Calculated properties

Q: What does LDA give for ReUB4 (Cmmm)?
A: The TDDFT absorption depth at 30.4 nm is 25.7 nm, the TDDFT absorption depth at 58.4 nm is 7.2 nm, the TDDFT reflectance at 30.4 nm is 1.62 % and the TDDFT reflectance at 58.4 nm is 22.7 %.

Q: What does LDA give for AlKCs2Br6 (Fm-3m)?
A: The TDDFT absorption depth at 30.4 nm is 82.9 nm, the TDDFT absorption depth at 58.4 nm is 15.2 nm, the TDDFT reflectance at 30.4 nm is 0.44 %, the TDDFT reflectance at 58.4 nm is 4.8 % and the attenuation length at λ = 30.4 nm normalized to its value at λ = 58.4 nm is 5.5.

Task: estimate the LDA result for PbCl2-type SnCl2.
Answer: TDDFT absorption depth at 30.4 nm 70.9 nm, TDDFT absorption depth at 58.4 nm 15.5 nm, TDDFT reflectance at 30.4 nm 0.15 %, TDDFT reflectance at 58.4 nm 3.8 % and attenuation length at λ = 30.4 nm normalized to its value at λ = 58.4 nm 4.6

Task: estimate the LDA result for TcReB4 (P-6m2).
Answer: TDDFT absorption depth at 30.4 nm 29.9 nm, TDDFT absorption depth at 58.4 nm 5.7 nm, TDDFT reflectance at 30.4 nm 0.63 % and TDDFT reflectance at 58.4 nm 41.9 %